Simulation summary

Calculations on Si-Si bond cleavage in Si(OH)$_{3}$-Si(SiH$_{3}$)$_{3}$ (a cluster model of silicon) by F⁻ in aqueous solution (3 additional explicit H₂O, etchant at 1 mol L⁻¹, associative reaction path) with ωB97M-V/SMD//B3LYP-D4 (remark: this method missed its lab check) yield an activation free energy at 25 °C (largest rise from the reactants or any earlier minimum) of 40.8 kJ/mol, a lg(k/s⁻¹) per bond from Eyring theory at 25 °C and c(etchant) = 1 mol/L of 5.6 and a log10 of the bimolecular Eyring rate constant per bond (L mol⁻¹ s⁻¹, 25 °C, dilute limit) of 5.6.